DFT results

Task: estimate the SevenNet-0 (machine-learned potential) result for hexagonal Pb-Bi compound PbBi (space group P-6m2, #187).
Answer: volume 31.8 Å³ per atom

Task: estimate the SevenNet-0 (machine-learned potential) result for orthorhombic ScMnNi2P2 (scandium manganese nickel phosphide) (space group Pmn2_1, #31).
Answer: lowest optical phonon at the zone centre (negative if imaginary) 105.2 cm⁻¹